Computed values

Crystal	Symmetry	Functional	Remark	ΔE relative to P6̄2m [meV per atom]
titanium monoxide	#216	MACE-MPA-0 (machine-learned potential)	-	38.12
InCa₂	#63	r²SCAN+rVV10	doubtful: it includes the strain energy of another functional's geometry	94.35
SnAuSc	#62	WC	doubtful: it includes the strain energy of another functional's geometry	2.77
ScMnGe	I4/mmm	PBEsol+SOC	doubtful: it includes the strain energy of another functional's geometry	49.18
Zn₅Ag	#65	PBEsol+D3(BJ)	doubtful: it includes the strain energy of another functional's geometry	47.03